First-principles data

[DFT (PBEsol)] lead aluminum hafnium selenide PbAl2HfSe6 [R-3] (remark: doubtful): mean electron mass = 0.61 m_e
[DFT (PBEsol)] rubidium platinum selenide Rb2Pt3Se4 [Fmmm]: mean electron mass = 0.64 m_e
[DFT (PBEsol)] Cs3HO4Te [P-43m]: mean electron mass = 1.13 m_e
[SCAN+rVV10] SbInF6 [R-3]: mean electron mass = 0.60 m_e
[DFT (PBEsol)] Ge4Se4SnTe [R3m] (remark: doubtful: the gap is so narrow that the bands may be inverted): mean electron mass = 0.12 m_e
[hybrid DFT (HSE06)] ZnCd2O3 [Cmc21]: mean electron mass = 0.19 m_e
[r2SCAN+D3(BJ)] yttrium silver selenide YAgSe2 [P-421m]: mean electron mass = 0.41 m_e
[DFT (PBEsol)] AsB3O6 [C2]: mean electron mass = 1.38 m_e
[DFT (r2SCAN)] Be3S5Se3Zn5 [P3m1]: mean electron mass = 0.25 m_e
[SCAN+rVV10] cesium sodium cadmium sulfide CsNaCdS2 [I-4m2]: mean electron mass = 0.27 m_e
[LAK] gold iridium oxide AuIrO2 [P63/mmc]: mean electron mass = 0.61 m_e
[TASK] TiAuIn [F-43m]: mean electron mass = 0.78 m_e
[DFT (LDA)] B2CaO6Zr [R-3c]: mean electron mass = 1.79 m_e
[hybrid DFT (HSE06)] potassium lithium antimonide KLi2Sb [Amm2]: mean electron mass = 0.24 m_e
[DFT (LDA)] Cu3KSSe [P3m1]: mean electron mass = 0.34 m_e
[DFT (PBEsol)] barium zinc oxide Ba2ZnO3 [Cmc21]: mean electron mass = 0.42 m_e
[r2SCAN+rVV10] CaMg2N2O8 [P-3]: mean electron mass = 0.58 m_e
[DFT (r2SCAN)] Cd3Mg5S6Se2 [P3m1]: mean electron mass = 0.27 m_e
[LAK] barium zirconium titanium nitride Ba2ZrTiN4 [P4mm]: mean electron mass = 0.38 m_e
[DFT (PBEsol)] Cd4STeSe2 [Pc]: mean electron mass = 0.07 m_e
[DFT (PBEsol)] barium magnesium telluride Ba4MgTe5 [R-3m]: mean electron mass = 0.36 m_e
[DFT (PBEsol)] O4SbSc [P21/c]: mean electron mass = 0.46 m_e
[r2SCAN+rVV10] In4Bi3SbS4 [P1]: mean electron mass = 0.15 m_e
[TASK] CsRb2Au3 [P4/mmm] (remark: doubtful): mean electron mass = 0.31 m_e